Calculated properties

compound & space group & theory & density of states within about 0.2 eV of the Fermi level [states/eV per atom] \\
\hline
Sc4P3S & No. 65 & BEEF-vdW & 0.233 \\